First-principles data

When the (001) surface of ZrTaN [P4/nmm] is calculated with r²SCAN, the DFT-r2SCAN CO adsorption energy is -0.87 eV.

We ran GGA-PBEsol on a dilute Cu solute in Nb3AlC2 [P63/mmc] and found that its solution energy of Cu on the Al site is 0.64 eV, its heat of solution of copper on the aluminum sublattice at the solubility limit is 0.88 eV and its volume change per Cu atom substituting for Al is -0.5 Å3.